Q: What does r2SCAN on HSE06 geometries give for the H(i)–C(B) pair in c-BN (charge -1, spin 1/2, about Cs symmetry, nucleus: B with 4 N at 1.49 to 1.59 Å, 2.38 Å from the atom with the most spin) (remark: this charge is never the stable one; in a test radical the isotropic part was over 25% off the all-electron value)?
A: The isotropic ¹¹B hyperfine coupling constant is 4.24 MHz and the ¹¹B anisotropic hyperfine constant b (A∥ = a + 2b) is 1.82 MHz.